Calculated properties

formula & space group & method & result \\
\hline
Sc2(TeO3)3 & P63/m & r2SCAN+SOC & valence-band spin splitting Δv 0.00 meV; valence-band spin-splitting coefficient α 0.00 eV Å; spin-orbit-induced spin splitting in the conduction band 0.00 meV; spin-splitting strength α in the conduction band 0.00 eV Å \\
KLi3GeO4 & P-1 & r2SCAN+SOC & valence-band spin splitting Δv 0.00 meV; valence-band spin-splitting coefficient α 0.00 eV Å; spin-orbit-induced spin splitting in the conduction band 0.00 meV; spin-splitting strength α in the conduction band 0.00 eV Å \\
KNa4GaO4 & Pbca & r2SCAN+SOC & valence-band spin splitting Δv 0.00 meV; valence-band spin-splitting coefficient α 0.00 eV Å; spin-orbit-induced spin splitting in the conduction band 0.00 meV; spin-splitting strength α in the conduction band 0.00 eV Å \\
SrGaH4I & C2/m & r2SCAN+SOC & valence-band spin splitting Δv 0.00 meV; valence-band spin-splitting coefficient α 0.00 eV Å; spin-orbit-induced spin splitting in the conduction band 0.00 meV; spin-splitting strength α in the conduction band 0.00 eV Å \\
K3LaAc2S6 & C2/m & r2SCAN+SOC & valence-band spin splitting Δv 0.00 meV; valence-band spin-splitting coefficient α 0.00 eV Å; spin-orbit-induced spin splitting in the conduction band 0.00 meV; spin-splitting strength α in the conduction band 0.00 eV Å \\
La2PdTe3 & Pnma & r2SCAN+SOC & valence-band spin splitting Δv 0.00 meV; valence-band spin-splitting coefficient α 0.00 eV Å; spin-orbit-induced spin splitting in the conduction band 0.00 meV; spin-splitting strength α in the conduction band 0.00 eV Å \\
AgTaF6 & R-3 & r2SCAN+SOC & valence-band spin splitting Δv 0.00 meV; valence-band spin-splitting coefficient α 0.00 eV Å; spin-orbit-induced spin splitting in the conduction band 0.00 meV; spin-splitting strength α in the conduction band 0.00 eV Å \\
Sr3GaN3 & P63/m & r2SCAN+SOC & valence-band spin splitting Δv 0.00 meV; valence-band spin-splitting coefficient α 0.00 eV Å; spin-orbit-induced spin splitting in the conduction band 0.00 meV; spin-splitting strength α in the conduction band 0.00 eV Å \\
BaCu2P2S6 & P-1 & r2SCAN+SOC & valence-band spin splitting Δv 0.00 meV; valence-band spin-splitting coefficient α 0.00 eV Å; spin-orbit-induced spin splitting in the conduction band 0.00 meV; spin-splitting strength α in the conduction band 0.00 eV Å \\
Ag2HgSI2 & Cmc21 & r2SCAN+SOC & valence-band spin splitting Δv 18 meV; spin-orbit-induced spin splitting in the conduction band 0.00 meV; spin-splitting strength α in the conduction band 0.05 eV Å \\
BaAsS2 & C2 & r2SCAN+SOC & valence-band spin splitting Δv 3 meV; valence-band spin-splitting coefficient α 0.06 eV Å; spin-orbit-induced spin splitting in the conduction band 0.00 meV; spin-splitting strength α in the conduction band 0.15 eV Å \\
K2HfSnS4 & P2/m & r2SCAN+SOC & valence-band spin splitting Δv 0.00 meV; valence-band spin-splitting coefficient α 0.00 eV Å; spin-orbit-induced spin splitting in the conduction band 0.00 meV; spin-splitting strength α in the conduction band 0.00 eV Å \\